DFT results

PBE run on V3Fe3Ga2C2 (space group P-4m2) finished: atomic volume = 11.7 A^3/atom
PET-OMat-S (machine-learned potential) run on orthorhombic AgCu2Al3 (space group Fmm2), +0.8% biaxial strain parallel to (001) finished: energy relative to the unstrained structure = 0.809 meV atom⁻¹, average in-plane stress (σ_xx + σ_yy)/2 (tensile > 0) = 1.046 GPa